Calculations on rutile TiO2 with 2 In for Ti and 1 O vacancy in 16 formula units (lowest arrangement found, stress-free, space group P1) with GGA-PBEsol (remark: not checked against measurements; the rutile cell can't hold a distortion that may lower it) yield a lowest zone-center optical phonon (47-atom cell, no LO-TO splitting) of 64 cm-1 and a highest zone-center optical phonon (47-atom cell, no LO-TO splitting) of 830 cm-1.
Calculations on Ba-site co-substituted BaTiO<sub>3</sub> perovskite (1 Bi + 1 Li, 8-f.u. cell) (space group P4mm, lowest-energy configuration sampled, fully relaxed at zero pressure) with GGA-PBEsol (remark: not checked against measurements) yield a lowest zone-center optical phonon (40-atom cell, no LO-TO splitting) of 71 cm-1 and a highest zone-center optical phonon (40-atom cell, no LO-TO splitting) of 795 cm-1.
With GGA-PBEsol, we obtain for Zr-site co-substituted SrZrO<sub>3</sub> perovskite (1 Sc + 1 Ta, 8-f.u. cell) (space group P-1, lowest-energy configuration sampled, fully relaxed at zero pressure) (remark: not checked against measurements; its force constants are noisier than usual) a lowest zone-center optical phonon (40-atom cell, no LO-TO splitting) of 69 cm-1 and a highest zone-center optical phonon (40-atom cell, no LO-TO splitting) of 797 cm-1.
With GGA-PBEsol, we obtain for a (001)-oriented BaTiO<sub>3</sub>/BaSnO<sub>3</sub> perovskite superlattice (3+1 cation planes per period, relaxed cell, Amm2 (#38)) (remark: not checked against measurements) a lowest zone-center optical phonon (40-atom cell, no LO-TO splitting) of 30 cm-1 and a highest zone-center optical phonon (40-atom cell, no LO-TO splitting) of 780 cm-1.
Calculations on B1 MgO with 4 substitutional Cd on the Mg sublattice per 16-formula-unit supercell (single SQS, zero stress, space group P1) with GGA-PBEsol (remark: not checked against measurements) yield a lowest zone-center optical phonon (32-atom cell, no LO-TO splitting) of 118 cm-1 and a highest zone-center optical phonon (32-atom cell, no LO-TO splitting) of 592 cm-1.
Calculations on lanthanum- and tungsten-doped TiO<sub>2</sub> anatase (2 La and 1 W in place of titanium in 16 formula units) (most stable of the configurations tested, unstressed, P1 space group) with GGA-PBEsol (remark: not checked against measurements) yield a lowest zone-center optical phonon (48-atom cell, no LO-TO splitting) of 51 cm-1 and a highest zone-center optical phonon (48-atom cell, no LO-TO splitting) of 928 cm-1.
With GGA-PBEsol, we obtain for perovskite BaZrO<sub>3</sub> with 1 La and 1 K for Ba per 8 formula units (space group P-4m2, lowest-energy configuration sampled, fully relaxed at zero pressure) (remark: not checked against measurements) a lowest zone-center optical phonon (40-atom cell, no LO-TO splitting) of 40 cm-1 and a highest zone-center optical phonon (40-atom cell, no LO-TO splitting) of 786 cm-1.